First-principles data

Compound; Symmetry; Functional; ΔE_f [eV per atom]
cubic PtCoSi; F-43m; RPA@r2SCAN; -0.41